First-principles data

We ran RPBE on r²SCAN geometries on one impact of a neutral 5 eV H atom on clean Ru(0001) surface (incident along the normal, on a line that passes 0.77 Å from Ru at the top and 1.30 Å from Ru 2.0 Å below the top, slab at 0 K, at the moment of the greatest force on the projectile) (remark: not checked against measurements; one trajectory, not a mean; leaves out the loss to the electrons, which may be larger) and found that its PE vs. resting slab + distant projectile is 2.41 eV.

We ran binary-encounter-Bethe (BEB) theory on Hartree-Fock orbitals with an ωB97M-V threshold on gaseous SbH2(OSiMe3) (name: dihydrido(trimethylsiloxo)antimony) (remark: not checked against measurements) and found that its total electron-impact ionization cross section at 10 eV is 0.0970 Å², its total electron-impact ionization cross section at 12 eV is 0.673 Å², its total electron-impact ionization cross section at 15 eV is 2.31 Å², its total electron-impact ionization cross section at 20 eV is 6.59 Å², its total electron-impact ionization cross section at 30 eV is 12.5 Å² and its total electron-impact ionization cross section at 50 eV is 17.1 Å².

We ran harmonic transition-state theory on RPBE//rev-vdW-DF2 on SiH4(ad) → SiH3(ad) + H(ad) on Ni/Si-terminated NiSi(111) precovered with CO at 8.6 × 10¹⁴ cm⁻² (1.16 nm² cell) (remark: the surface itself rearranges; the layer rearranges into a higher form than its reference, and a lower one may exist; the barrier may be too low, as DFT didn't follow the whole path; the reactant is unbound in this method, so this means little) and found that its lg(k_fwd/s⁻¹) at 200 °C is -6.9, its lg(k_fwd/s⁻¹) at 300 °C is -3.8 and its lg(k_fwd/s⁻¹) at 400 °C is -1.5.

We ran rev-vdW-DF2 on the band of the antisymmetric Si-O stretch of O bonded to C and Si (mixed with the O-C stretch of CH2 bonded to C and O; skeletal bend at Si bonded to four O; one mode per cell) at the reacting site after the step O-H* + Si(OEt)4 → O-Si(OEt)3* + EtOH on amorphous InGaZnO4 surface carrying 6.9 × 10¹⁴ OH/cm² (1.2 nm² cell) (remark: such values missed their lab check in r2SCAN+rVV10; one small patch, and a learned potential made the glass; the product may have lower forms) and found that its band position (harmonic approximation) is 756 cm-1.

When metal–ligand bond scission on Ir(100) (Ir(cyclo[C(CH2)CHCHCHCH])(cod)* → Ir(cod)* + cyclo[C(CH2)CHCHCHCH]*) (cod: 1,5-cyclooctadiene) is calculated with rev-vdW-DF2 (remark: this method puts whole depositions too far uphill; an adsorbate's ring lies on the surface, and has nearly left its metal), the ΔrE for separately adsorbed species is -0.97 eV.

We ran r²SCAN+rVV10 on Sr/W-codoped ZrO2 in the antipolar Pbca phase, 3.12 cation% Sr and 3.12 cation% W (stress-free, one quasi-random Zr30SrWO64 cell) (remark: not checked against measurements) and found that its ΔE relative to the polar Pca2_1 phase is -15.9 meV per formula unit.

We ran r²SCAN on r²SCAN+rVV10 geometries on intact adsorbed Mo(CO)6 on amorphous HfO2 with 6.7 F per nm² (coverage 0.84 per nm²) (remark: one small patch, and a learned potential made the glass; the surface is metastable, as it has a lower form) and found that its ΔVL on adsorption with respect to the adsorbate-free substrate is -0.64 eV.

When a single H₂O (molecular or dissociated into 2 OH) in a-GaZnO (Ga:Zn = 1:2) (at a site beside a void where it rests at charge 0 as two hydroxyls, with O bonded to Ga at 1.98 Å, Zn at 2.06 Å, Zn at 2.11 Å, and O bonded to Zn at 2.03 Å, Zn at 2.08 Å, Zn at 2.09 Å) is calculated with HISS (remark: a learned potential made the glass; not checked against measurements, and a related check on crystals missed; one site in one model), the energy of two hydroxyls relative to the intact molecule is -0.53 eV.

When the reaction HBr(g) → HBr(surface, split or whole) on initially bare rutile SnO2(110), after adsorbing 0.8 HBr per nm² (1.29 nm² cell) is calculated with rev-vdW-DF2//r²SCAN+rVV10 (remark: not checked against measurements; sensitive to the slab's thickness), the mean energy of reaction for building up this coverage from zero is -2.26 eV.

We ran r2SCAN on an O atom (bonded to 2 Ga and 1 Zn; to 2 Ga and 2 Zn without the defect; 3.65 Å from the defect) at interstitial H (charge +1; as a hydroxyl; nearest metals Ga at 2.3 Å, Zn at 2.6 Å, Zn at 2.6 Å, Ga at 3.1 Å and Zn at 3.1 Å) in amorphous Ga-Zn oxide (Ga:Zn = 2:1) (remark: not checked against measurements; a learned potential made the glass; without the cell's charged background, about 0.2 eV higher per unit of positive charge; with the core hole its sign may differ) and found that its initial-state ΔBE(O 1s) vs. the O mean in the defect-free film is -0.22 eV and its ΔEB(O 1s, initial state) with respect to the same site in the defect-free cell is -0.41 eV.

We ran BEEF-vdW on rescaled rev-vdW-DF2 geometries on P diffusing outward at the Ni-terminated δ-phase Ni2Si(100) surface (axes b < a < c, 1.9 P atoms/nm², from its most stable site up to 2.15 Å deep to that on the surface) (remark: not checked against measurements; a host atom moved far off its site; the highest saddle may be that of a move along the surface; the saddle leads to a state with a displaced host atom; not the effective barrier, as the route passes a lower minimum that would trap the atom) and found that its energy of the saddle point relative to the starting site, without zero-point energy is 0.49 eV.

When the aqueous conversion of [Pt(C2H6NO)(OH)3(H2O)] (octahedral, singlet, ligand bound by 1 alcohol O and 1 amine N) to [Pt(C2H7NO)(OH)4] (octahedral, singlet, ligand bound by 1 alcohol OH and 1 amine N, protonated at coordinated alcohol O) (balanced by liquid water; ligand, in any protonation state: ethanolamine) is calculated with LC-ωPBE-D3(BJ)/SMD//B3LYP-D4 with no outer waters (remark: not checked against measurements), the standard free energy change ΔG° at 25 °C is 8.5 kJ mol⁻¹.

When a Hf atom occupying a Zr lattice site next to a Si atom occupying a Zr lattice site in monoclinic zirconium oxide (charge 0) is calculated with r2SCAN (remark: such values missed their lab check, which had only other elements), the Zr 3d XPS binding energy shift from the pristine host (initial-state approximation, one atom 4.0 Å away from the defect center) is 0.14 eV, the Zr 3d XPS binding energy shift from the pristine host (initial-state approximation, one atom 4.4 Å away from the defect center) is 0.03 eV and the Zr 3d XPS binding energy shift from the pristine host (initial-state approximation, one atom 4.6 Å away from the defect center) is 0.41 eV.

We ran LAK on r²SCAN+rVV10 geometries on heavily Cd-doped γ-InSe (R3m), [Cd] = 5.3×10²⁰ cm⁻³ (3.12% of In sites) (bulk layered crystal, periodic array of neutral dopants, site beside 3 Se and 1 In (in its layer's lower half, along z), at the undoped r2SCAN+rVV10 lattice, site symmetry 3m, no spin-orbit coupling) (remark: not checked against measurements; another form is close in energy, and other methods may prefer it) and found that its valence band maximum relative to the Fermi level in the undoped crystal with the same hole density and a uniform neutralising background is 0.309 eV.

When Ti_Mo with an adjacent Te vacancy in freestanding single-layer 2H-MoTe2 is calculated with HSE06 (remark: may be a broken-symmetry spin state; such sites, shapes and spins missed their lab check), the net magnetic moment from spin at q = -1 is 1 μ_B.

When tetragonal P42/nmc HfO2 with Y substituting 6.25% of the cation sites and charge-compensating vacancies on 1.56% of the O sites (clamped to the polar phase's (111) plane at +3% biaxial strain, in its own lowest orientation, one quasi-random Hf30Y2O63 cell) is calculated with r²SCAN+rVV10 (remark: this method missed its lab check; the tetragonal cell is distorted, and is tetragonal only on average), the energy relative to the polar orthorhombic Pca2_1 film is -5.2 meV per formula unit.

When the band of the rock of BH2 bonded to two Ge (mixed with the twist of BH2 bonded to two Ge; one mode per cell) at the reacting site after the step B2H6(g) → BH3* + BH3(g) (at two bonded surface atoms (bare Ge and bare Ge)) on otherwise H-saturated Si(110) surface (1.3 nm² cell) is calculated with PBEsol (remark: not checked against measurements; the product may have lower forms), the IR intensity per cell from the dynamic dipole normal to the surface is 0.4 km/mol.

We ran r²SCAN with HSE06 band edges on a Sb atom occupying a Zn lattice site in cubic ordered Mg0.25Zn0.75Se (P-43m) (an ordered alloy, with the pure elements as reservoirs) (remark: not checked against measurements) and found that its energy of defect formation with the Fermi level at the gap centre is 2.62 eV and its q minimizing the formation energy E_f(q) at EF = Eg/2 above the VBM is 1 e.

When the sixth transition state in the aqueous cleavage of the Si-N bond of Si(OSiH3)2(NH2)-NHSiH3 (a cluster model of silicon oxynitride) by HF with H3PO4 (3 further explicit waters, etchant at 1 mol/L, its parts already together, associative path; at this point: H transfer) is calculated with B3LYP-D4/C-PCM, the r(Si–N_leaving) is 1.964 Å and the unsigned wavenumber of the imaginary mode is 541 cm-1.

When the Si-N cleavage reaction in silicon nitride wet etching by aqueous HF2⁻ (model cluster Si(NH2)3-NH2) (2 further explicit waters, etchant at 1 mol/L, associative path) is calculated with r²SCAN-D4/SMD//B3LYP-D4 (remark: this method missed its lab check; ωB97M-V's Si-N barriers are far below those from measured etch rates), the activation free energy at 25 °C (largest rise from the reactants or any earlier minimum) is 39.0 kJ mol⁻¹ and the log10 of the Eyring rate constant per bond (s⁻¹) at 25 °C and 1 M etchant is 6.0.

We ran HSE06-D3(BJ)//r²SCAN+rVV10 with a ωB97M-V cluster correction on the etch step (*O)2SiF2 + ClF3(g) → (*O)SiF3 + *OClF2 (ClF3 breaking the Si-O back bond; once the site has reacted with 1 HF) on noncrystalline SiO2 surface with 4.1 OH per 100 Å² (at the Si that starts bonded to F at 1.57, F at 1.58, O at 1.60 and O at 1.61 Å, whose 1.61 Å bond breaks, 1.45 nm² cell) (remark: r2SCAN+rVV10 missed its lab check on barriers; a higher saddle may lie on the way; a lower path may exist; one patch of a glass that a learned potential made; one site of one small amorphous model; the surface is metastable, as it has a lower form) and found that its activation barrier relative to the adsorbed reactants is 0.55 eV, its transition-state energy minus the sum of the isolated reactant energies is 0.12 eV, its reverse barrier height is 0.62 eV and its effective barrier (largest energy rise from an earlier to a later state along the pathway) is 0.55 eV.

We ran r²SCAN on HSE06 geometries on Os on Al's site in alpha-Al2O3 (R-3c) (charge +1, spin 1, about C1 symmetry, nucleus: O with 3 Al at 1.90 to 2.07 Å and 1 Os at 1.98 Å, 1.98 Å from the atom with the most spin) (remark: not fully relaxed; the sign means little, as η is near 1) and found that its nuclear quadrupole coupling constant of ¹⁷O is 2.90 MHz.

When H3PO4-mediated Si–O bond scission in the SiO2 model cluster Si(OH)2F-OSi(OH)3 in water (no further explicit waters, etchant at 1 mol/L, associative path) is calculated with PBE0-D3(BJ)/SMD//B3LYP-D4 (remark: this method missed its lab check), the relative Gibbs energy of the pre-reactive complex (25 °C, separated reactants as zero) is -5.6 kJ mol⁻¹, the G(TS1) − G(separated reactants) for Si–O formation at 25 °C is 26.1 kJ mol⁻¹, the free energy of intermediate 1 (adduct) at 25 °C with respect to the separated reactants is 18.8 kJ mol⁻¹, the ΔG of TS2 vs. separated reactants (H transfer, 25 °C) is 56.0 kJ mol⁻¹, the Gibbs free energy of the second intermediate (adduct) relative to the separated reactants at 25 °C is 53.5 kJ mol⁻¹ and the ΔG(separated reactants → Si-O cleavage TS3) at 25 °C is 56.2 kJ mol⁻¹.

We ran HSE06 ΔSCF on r²SCAN geometries on Ge on Al's site next to Hf on Al's site in wurtzite AlN (P63mc) (charge -2, atom: N with 3 Al at 1.78 to 1.95 Å and 1 Hf at 2.01 Å, 2.0 Å from the defect) (remark: such values missed their lab check) and found that its ΔEB(N 1s) relative to the perfect crystal is -2.59 eV.